DFT results

According to r2SCAN+U, RbBaNiIrO₆ in R3̄m has a bulk modulus of 99 GPa.